First-principles data

RPBE//rev-vdW-DF2 predicts that the dissociation of adsorbed CHOH into adsorbed COH and H on Ru(101̄1) (remark: not checked against measurements) has a ΔE of reaction with adsorbates at infinite separation of -1.08 eV. HSE06 predicts that a pair made of aluminum at the silicon position and aluminum at the silicon position (AlSi–AlSi) in quartz (silica) (space group P3₂21) (charge -1, spin 1/2, about C1 symmetry, nucleus: Si with 4 O at 1.58 to 1.62 Å, 3.47 Å from the atom with the most spin) (remark: the isotropic part lacks core polarization) has a Fermi-contact hyperfine coupling a for silicon-29 of 0.74 MHz and an A_dip(²⁹Si) (A∥ = A_iso + 2A_dip) of -0.34 MHz. rev-vdW-DF2 gives AlH3(N(CH3)3) adsorbed on Ir(111) precovered with 11.6 Al per nm² (cell cross-section 1.03 nm^2) (remark: the surface itself rearranges; an adsorbed state may be short-lived; the search may have missed a lower arrangement of the layer) a shortest aluminum-aluminum bond from adsorbate to surface of 2.59 Å, a shortest Al-Ir distance (adsorbate Al, surface Ir) of 2.85 Å, a shortest H-Al distance (adsorbate H, surface Al) of 1.66 Å, an internal Al-N bond length of the adsorbate of 2.15 Å, an internal C-N bond length of the adsorbate of 1.48 Å and a longest Al–H bond in the adsorbed species of 1.98 Å. optB88-vdW on rev-vdW-DF2 geometries predicts that an ordered monolayer of the carboxylic acid C19H38O2 (R-COOH → RCOO* + H*, R = octadecyl, H* on a surface anion) on bare monoclinic ZrO2(-111) (4.51 molecules per nm², 2 per cell) (remark: not checked against measurements) has a reaction energy per molecule relative to the uncoated surface and gas-phase molecules (negative = favorable) of -4.11 eV. ωB97M-V/SMD//B3LYP-D4 gives the aqueous cleavage of the Si-N bond of Si(OH)3-NHSiH3 (a cluster model of silicon nitride) by HO2⁻ (keeping its O-O bond) (3 further explicit waters, etchant at 1 mol/L, associative path) (remark: this method missed its lab check; in ωB97M-V/SMD it lies below a neighboring minimum, so is no barrier from that side) a G(TS4) − G(separated reactants) for Si-N cleavage at 25 °C of 14.9 kJ mol⁻¹. harmonic transition-state theory on r2SCAN+rVV10//rev-vdW-DF2 gives the reaction Rh(acac)3* → Rh(acac)2* + acac* on Rh(111) precovered with 2.5 CH3 per nm² (1.57 nm² cell, acac: acetylacetonate) (remark: the same calculation in rev-vdW-DF2 missed its lab check on clean surfaces' barriers; the layer rearranges into a higher form than its reference, and a lower one may exist; the search may have missed a lower arrangement of the layer; DFT didn't follow the whole path; the saddle is mainly another motion than the bond's breaking; the slab's lower magnetic state isn't used; may be too fast, as any rise to the separated fragments isn't counted) a decadic logarithm of the forward rate coefficient in s⁻¹ at 200 °C of 1.8, a decadic logarithm of the forward rate coefficient in s⁻¹ at 300 °C of 4.0 and a decadic logarithm of the forward rate coefficient in s⁻¹ at 400 °C of 5.5. r²SCAN gives wurtzite AlN with Zn on 4.17% of the cation sites and Ge on 4.17% of the cation sites (stress-free, one quasi-random Al44Zn2Ge2N48 cell, single domain) (remark: not checked against measurements) a C11 of 398 GPa, a C12 of 136 GPa, a C13 of 104 GPa, a C33 of 384 GPa and a C44 of 119 GPa. r2SCAN+rVV10//rev-vdW-DF2 gives the dissociation step *CH₂OH → *CH₂ + *OH on the (110) facet of NiAl terminated by both Al and Ni (remark: the same calculation in rev-vdW-DF2 missed its lab check) an activation energy from the adsorbed reactant of 0.53 eV. binary-encounter-Bethe (BEB) theory on Hartree-Fock orbitals with an ωB97M-V threshold predicts that gaseous W(vinyl)Cl5 (name: pentachloro(vinyl)tungsten) (remark: not checked against measurements; Hartree-Fock's electronic state may differ from DFT's) has a σ_max (total electron-impact ionization) of 23.3 Å² and an incident electron energy at maximum ionization cross section of 73 eV. collision theory for hard spheres 5 Å across gives the formation of MoO₂(SiF₃)F from MoO₂F₂ and SiF₂ via gas-phase insertion (remark: not checked against measurements; no saddle was found, and the real rate may be far lower; may be far slower at low pressure) a common logarithm of an upper bound on the second-order rate coefficient in cm³ molecule⁻¹ s⁻¹ at 100 °C in the infinite-pressure limit of -9.5, a common logarithm of an upper bound on the second-order rate coefficient in cm³ molecule⁻¹ s⁻¹ at 200 °C in the infinite-pressure limit of -9.4, a common logarithm of an upper bound on the second-order rate coefficient in cm³ molecule⁻¹ s⁻¹ at 300 °C in the infinite-pressure limit of -9.4 and a common logarithm of an upper bound on the second-order rate coefficient in cm³ molecule⁻¹ s⁻¹ at 400 °C in the infinite-pressure limit of -9.4. HSE06 ΔSCF on r2SCAN+rVV10 geometries predicts that a C atom (in CH3O; bonded to 3 H and O) of reacted MeOH (split into CH3O (on Al) and H (on N)) on bare AlN(10-10) (coverage 1.08 per nm²) (remark: not checked against measurements; other products may be lower) has a C 1s ΔBE vs. C bonded to 3 H and O in MeOH gas of -2.12 eV. r²SCAN gives an O atom (bonded to 2 In, 1 Ga and 1 Zn; 2.92 Å from the defect) at interstitial H (charge -1; as H on metal; nearest metals Zn at 1.8 Å, In at 1.9 Å, Zn at 2.4 Å, In at 3.3 Å and Zn at 3.4 Å) in amorphous oxide with a metal composition of In:Ga:Zn = 2:1:2 (remark: not checked against measurements; a learned potential made the glass; usually not the lowest form at this charge; without the cell's charged background, about 0.2 eV higher per unit of positive charge; with the core hole its sign may differ) an O 1s XPS binding energy shift (initial-state approximation) referenced to the mean of all O sites in the defect-free film of -0.29 eV and an initial-state contribution to the O 1s binding energy shift, referenced to the same atom with no defect present of -0.24 eV. LAK on r2SCAN geometries predicts that an O atom (bonded to 2 In and 1 Ga; to 3 In and 1 Ga without the defect; 3.29 Å from the defect) at an O vacancy holding two H (charge +2; as one H on metal and a hydroxyl; the missing O was bonded to 2 In and 1 Ga; nearest metals Ga at 1.7 Å, In at 2.0 Å, In at 2.4 Å, Ga at 3.3 Å and Zn at 3.8 Å) in low-density a-InGaZnO₄ model with ρ = 4.75 g·cm⁻³ (remark: such values missed their lab check; a learned potential made the glass) has a ¹⁷O QCC (C_Q) of -3.71 MHz. scalar-relativistic r2SCAN predicts that an isolated pair of neutral F and K atoms (lowest electronic state found) has an energy of the next electron configuration found above the lowest at 0.125 Å separation of 0.34 eV, an energy of the next electron configuration found above the lowest at 0.15 Å separation of 0.79 eV, an energy of the next electron configuration found above the lowest at 0.2 Å separation of 0.83 eV, an energy of the next electron configuration found above the lowest at 0.25 Å separation of 0.63 eV, an energy of the next electron configuration found above the lowest at 0.3 Å separation of 0.98 eV and an energy of the next electron configuration found above the lowest at 0.4 Å separation of 0.94 eV. LDA predicts that AlN in the flat-layer P6_3/mmc-type hexagonal structure (planarity imposed), 8.33% of cation sites occupied by Lu (epitaxially strained to the (0001) plane of the wurtzite phase at 0% biaxial strain, single Al₄₄Lu₄N₄₈ SQS) (remark: not checked against measurements) has a ΔE relative to the wurtzite film of 368.9 meV per formula unit. ωB97M-V without VV10//ωB97X-D3(BJ) gives gaseous In(MeCp)Me (name: methyl(methylcyclopentadienyl)indium) (remark: not checked against measurements) an isotropic static electronic polarizability of 19.4 Å³. rev-vdW-DF2 predicts that Br-precovered (8.8 atoms/nm²), Si-terminated C54-TiSi₂(111) with adsorbed SiH₃ (cell cross-section 1.36 nm^2) (remark: this method missed its lab check on clean surfaces; the surface itself rearranges; an adsorbed state may be short-lived; the layer has a lower arrangement that the search missed; the search may have missed a lower arrangement of the layer; may include a further rebuilding of the surface; the layer is metastable) has a reaction energy of formation from gaseous SiH₄ and gaseous H₂ of 0.33 eV and a change in adsorbate binding energy from the clean surface (positive = weakened, negative = strengthened) of 0.73 eV. PBE0-D3(BJ)/SMD//B3LYP-D4 predicts that F⁻ attack on a SiH(GeH₃)F-GeH₃ cluster representing SiGe with Si–Ge bond rupture in aqueous medium (3 additional explicit H₂O, etchant at 1 mol L⁻¹, associative reaction path) (remark: this method missed its lab check; no saddle was found, so a constrained structure stands in for it) has a TS3 free energy referenced to the free reactants (Si-O bond making, 25 °C) of 51.3 kJ mol⁻¹. r2SCAN ΔSCF gives a Zn atom (neighbours O at 1.93, 1.96 and 2.00 Å; H at 1.72 Å; nearest metal Zn at 2.65 Å; 1.72 Å from the defect) at interstitial H (charge -1; as H on metal; nearest metals Zn at 1.7 Å, Zn at 1.9 Å, Zn at 2.3 Å, Zn at 2.6 Å and Zn at 3.1 Å) in amorphous In-Zn oxide (In:Zn = 1:5) (remark: not checked against measurements; a learned potential made the glass; usually not the lowest form at this charge; without the cell's charged background, about 0.2 eV higher per unit of positive charge) a XPS chemical shift ΔEb of the Zn 2p level relative to its mean in the defect-free film of 0.26 eV. ωB97M-V//ωB97X-D3(BJ) gives the gas-phase dissociation InCl3(PMe3)⁻ → InCl2(PMe3) + Cl⁻ (remark: not checked against measurements) an energy of dissociation at 0 K of 1.81 eV. HSE06 gives a pair made of germanium at a substitutional site and oxygen at a substitutional site (GeC–OC) in carbon (space group Fd3̄m) (most stable geometry for each charge state) a (0/-1) charge transition level above the VBM at -1.5% hydrostatic volume change of 3.850 eV, a (0/-1) charge transition level above the VBM at +1.5% hydrostatic volume change of 3.707 eV, a thermodynamic transition level 0/-1 above the valence band edge for -2% biaxial strain on (001), in the most stable defect orientation of 4.140 eV, a thermodynamic transition level 0/-1 above the valence band edge for +2% biaxial strain on (001), in the most stable defect orientation of 3.485 eV, a thermodynamic transition level (0/-1) relative to the valence band maximum, uniaxial stress along [110] giving -1% strain, energetically preferred orientation of 3.714 eV and a thermodynamic transition level (0/-1) relative to the valence band maximum, uniaxial stress along [110] giving +1% strain, energetically preferred orientation of 3.629 eV. r²SCAN predicts that interstitial Co in amorphous SiO₂ (Fermi energy at midgap) (remark: not checked against measurements; a learned potential made the glass) has a ground-state charge state of 1 e. transition-state theory on PBE0-D3(BJ) on r2SCAN+rVV10 geometries predicts that one Xe atom in OSG (SiCOH) with one methyl group per Si atom (modeled as Si₂₂C₂₂O₃₃H₆₆) (remark: not checked against measurements; the glass is a bond-switching model; uncertain by an order of magnitude or more; a real film may be far more permeable; in some cells what the saddle joins is unconfirmed, or the barrier is only a lower bound for its path, or one of the path's saddles is unconfirmed, so the barrier may be too low, or a lower path may be missing, or the top is approximate, as no saddle converged) has a log₁₀[P/(mol m⁻¹ s⁻¹ Pa⁻¹)] for the dilute gas at 25 °C, 5-cell median of -21.4, a log₁₀[P/(mol m⁻¹ s⁻¹ Pa⁻¹)] for the dilute gas at 200 °C, 5-cell median of -18.7 and a log₁₀[P/(mol m⁻¹ s⁻¹ Pa⁻¹)] for the dilute gas at 400 °C, 5-cell median of -17.2. r2SCAN + T-matrix and Boltzmann transport gives palladium at a substitutional site (PdSi) in diamond cubic silicon (neutral, defect concentration 1 × 10²⁰ cm⁻³) (remark: this method missed its lab check; rough, as its electronic state depends on the k-points; rough, as an atom is too loosely held to be harmonic) a lattice contribution to the thermal conductivity at 200 K of 34.8 W/m-K, a lattice contribution to the thermal conductivity at 400 K of 27.7 W/m-K and a lattice contribution to the thermal conductivity at 600 K of 22.6 W/m-K. HISS predicts that regular O atom near the a-Al₂O₃/a-InGa₃Zn₂O₈ interface (3.9 Å into the amorphous InGa3Zn2O8 from interface 2, total charge +1, reaction: O-H → H on another O, sought towards the channel's middle) (remark: one path at one site in one model; not checked against measurements) has an Ea (forward) of 0.18 eV, a reverse barrier of 1.03 eV and an EFS − EIS of -0.85 eV. r2SCAN + a Boltzmann size-effect model predicts that cubic Laves phase Al₂La (monocrystalline with (111) top facet, current flow in the plane of that facet and normal to [101̄], zero surface specularity) (remark: not checked against measurements; its bulk resistivity comes from a calculation that missed its lab check) has a line resistivity at 295 K (5 nm CD, aspect ratio 1) of 83.8 μΩ-cm, a line resistivity at 295 K (10 nm CD, aspect ratio 1) of 67.0 μΩ-cm and a line resistivity at 295 K (20 nm CD, aspect ratio 1) of 58.9 μΩ-cm. r²SCAN predicts that iron at the gallium position (FeGa) in wurtzite gallium nitride (space group P6₃mc) has an iron Bader net charge at a total defect charge of +2 of 1.57 e, an iron Bader net charge at a total defect charge of +1 of 1.56 e, an iron Bader net charge at a total defect charge of 0 of 1.54 e and an iron Bader net charge at a total defect charge of -1 of 1.20 e. DLPNO-CCSD(T)/CBS//B3LYP-D4 plus ωB97M-V/SMD solvation with no outer waters gives the reaction [ScCl(H₂O)₇]²⁺ + Cl⁻ ⇌ [ScCl₂(H₂O)₅]⁺ + 2 H₂O in aqueous solution (remark: the same calculation in ωB97M-V/SMD missed its lab check; the method's mean absolute error on like measurements is 9.5 log units) a base-10 logarithm of the binding constant K at 25 °C of 10.9. CCSD(T)//PBE0-D3(BJ) predicts that the gas-phase reaction Zr(OMe)4(py) → Zr(OMe)4 + pyridine (py: pyridine) (remark: not checked against measurements) has a bond dissociation enthalpy at 298 K of 64.5 kJ mol⁻¹. transition-state theory on PBE0-D3(BJ)//ωB97M-V gives the gas-phase reaction SiH2Br2 → SiHBr + HBr (remark: not checked against measurements; the saddle lies below the separated products) a log10 of the high-pressure-limit rate constant in s⁻¹ at 200 °C of -14.1, a log10 of the high-pressure-limit rate constant in s⁻¹ at 300 °C of -9.1 and a log10 of the high-pressure-limit rate constant in s⁻¹ at 400 °C of -5.6. r²SCAN predicts that an O atom (bonded to 4 Zn; 2.57 Å from the defect) at interstitial H (charge -1; as a hydroxyl; nearest metals Zn at 2.3 Å, Zn at 2.5 Å, Zn at 2.6 Å, In at 2.7 Å and Zn at 3.0 Å) in amorphous indium zinc oxide with an atomic In:Zn ratio of 1:3 (remark: not checked against measurements; a learned potential made the glass; it may ionize in a larger cell; metals trap two of the electrons, and in HSE06 such forms are almost never as stable as charge +1; without the cell's charged background, about 0.2 eV higher per unit of positive charge; with the core hole its sign may differ) has an O 1s XPS binding energy shift (initial-state approximation) referenced to the mean of all O sites in the defect-free film of -0.13 eV and an initial-state contribution to the O 1s binding energy shift, referenced to the same atom with no defect present of 0.02 eV. r2SCAN ΔSCF gives an O atom (neighbours Zn at 1.86 Å (which has 3 O), Zn at 1.90 Å (4 O), Zn at 1.94 Å (4 O); 2.72 Å from the defect) at an O vacancy holding one H (charge -1; as H on metal; the missing O was bonded to 1 In, 1 Ga and 1 Zn; nearest metals Ga at 2.1 Å, Zn at 2.3 Å, Zn at 3.1 Å, In at 3.4 Å and Zn at 3.5 Å) in amorphous oxide with a metal composition of In:Ga:Zn = 1:3:6 (remark: not checked against measurements; a learned potential made the glass; it may ionize in a larger cell; metals trap two of the electrons, and in HSE06 such forms are almost never as stable as charge +1; without the cell's charged background, about 0.2 eV higher per unit of positive charge) a XPS chemical shift ΔEb of the O 1s level relative to its mean in the defect-free film of -0.19 eV.